Calculated properties

GGA-PBEsol gives K2NaLiCu4Se4 in C2/m a formation enthalpy of -0.6 eV/atom.
SCAN+rVV10 predicts that cubic Pt2Si in Fm-3m, No. 225 has a formation enthalpy of -0.9 eV/atom. Experiment gives Pt2Si (I4/mmm) a formation enthalpy of -213.4 kJ/mol.
DFT-LDA gives tetragonal ordered TaSi0.75Ge0.25S in I-42m, No. 121 (remark: doubtful: it includes the strain energy of another functional's geometry) a formation enthalpy of -0.7 eV/atom.
PET-OMAD-S (machine-learned potential) predicts that orthorhombic ordered In0.25Al0.25Ga0.5As in Amm2, No. 38 has a formation enthalpy of -0.3 eV/atom.
GGA-PBEsol predicts that CuAuSn in I4mm has a formation enthalpy of 0.0 eV/atom.
RPA@r2SCAN gives hexagonal ordered Mo0.75W0.25N in P-6m2, No. 187 a formation enthalpy of -0.3 eV/atom.
HSE06 hybrid DFT gives tetragonal HfPtPdAu in I-4m2, No. 119 a formation enthalpy of -0.9 eV/atom.
mBEEF predicts that orthorhombic ScFeO3 in Amm2, No. 38 (remark: not the ground state) has a formation enthalpy of -2.7 eV/atom.
OFR2 predicts that hexagonal Hf4AgSnN2 in P-6m2, No. 187 has a formation enthalpy of -1.1 eV/atom.
HSE06 hybrid DFT predicts that rhombohedral Hf4Mo in R-3m, No. 166 (remark: doubtful: it includes the strain energy of another functional's geometry) has a formation enthalpy of 0.1 eV/atom.
MACE-MPA-0 (machine-learned potential) predicts that RbKAgSb in Ama2 has a formation enthalpy of -0.4 eV/atom.
r2SCAN meta-GGA predicts that orthorhombic TaV2W2Mo in Amm2, No. 38 has a formation enthalpy of -0.1 eV/atom.
r2SCAN meta-GGA gives orthorhombic Ba2IrO3 in Immm, No. 71 a formation enthalpy of -2.1 eV/atom.
DFT-LDA predicts that tetragonal Cu2Ag2SnSb in P4mm, No. 99 has a formation enthalpy of 0.1 eV/atom.
r2SCAN meta-GGA gives tetragonal Mg2Zr2Zn in I4/mmm, No. 139 a formation enthalpy of -0.1 eV/atom.
TM predicts that orthorhombic Ti2PtAl3 in Cmmm, No. 65 has a formation enthalpy of -0.7 eV/atom.
PET-OMat-S (machine-learned potential) gives tetragonal BaPt2B2C in I4/mmm, No. 139 a formation enthalpy of -0.4 eV/atom.
r2SCAN meta-GGA predicts that RbSbO2 in C2/c has a formation enthalpy of -1.7 eV/atom.
r2SCAN meta-GGA gives trigonal ordered Hg0.25Zn0.75S0.75Te0.25 in P3m1, No. 156 a formation enthalpy of -0.6 eV/atom.
r2SCAN meta-GGA predicts that Ca6Pd2SbAu3 in Immm has a formation enthalpy of -0.8 eV/atom.
SCAN+rVV10 predicts that Mg4ZnO5 in I4/mmm (remark: doubtful: it includes the strain energy of another functional's geometry) has a formation enthalpy of -2.8 eV/atom.
PET-MAD-S 1.6 (machine-learned potential) gives orthorhombic BaCdF4 in Cmcm, No. 63 a formation enthalpy of -3.3 eV/atom.
SCAN+rVV10 predicts that rhombohedral ordered Cd0.8Zn0.2S0.2Se0.8 in R3m, No. 160 (remark: doubtful: it includes the strain energy of another functional's geometry) has a formation enthalpy of -0.7 eV/atom.
SOGGA gives orthorhombic EuCa2Zn2 in Cmmm, No. 65 a formation enthalpy of -0.1 eV/atom.